First-principles data

[PET-MAD-S 1.6 (machine-learned potential)] In3Al2P3As2 [R3m], at 3 gigapascals (remark: without LO-TO splitting): highest zone-center phonon = 452 cm⁻¹